First-principles data

RPBE//r2SCAN+rVV10 predicts that the reaction Zr(NH2)3* + F* → Zr vacancy + ZrF(NH2)3(g) at a top Zr atom (originally bonded to 6 F; already out on the surface, 6.4 Å from its lattice site) on fluorinated monoclinic ZrO2(-111), with 18.0 F per nm² (in a rebuilt form of the surface, 1.33 nm² cell) (remark: not checked against measurements; includes a rearrangement of the surface; the surface has many rebuilt forms, and lower ones may exist; the surface is metastable, as it has a lower form) has an energy cost of releasing the etch product from the surface into the gas phase of 1.13 eV.

rev-vdW-DF2//r2SCAN+rVV10 predicts that the reaction ZrH2* + 2 F* → Zr vacancy + ZrH2F2(g) at a top Zr atom (originally bonded to 6 F) on (1̄11)-oriented β-ZrF₄ surface (in-plane supercell area: 1.80 nm2) (remark: not checked against measurements) has an energy cost of releasing the etch product from the surface into the gas phase of 2.37 eV.

HSE06-D3(BJ)//r2SCAN+rVV10 predicts that the reaction Al(OiPr)3* → Al(OiPr)3(g) at the added Al atom (originally bonded to 5 F) on α-AlF₃ (011̄2) surface with one additional AlF₃ unit on it (in-plane supercell area: 1.92 nm2) (remark: not checked against measurements) has an energy cost of releasing the etch product from the surface into the gas phase of 4.59 eV.

ωB97M-V//r2SCAN+rVV10 gives the reaction Zr(PEt3)* + 4 F* → Zr vacancy + ZrF4(PEt3)(g) at a top Zr atom (originally bonded to 6 F) on (100)-oriented β-ZrF₄ surface (in-plane supercell area: 1.54 nm2) (remark: not checked against measurements) an energy cost of releasing the etch product from the surface into the gas phase of 4.39 eV.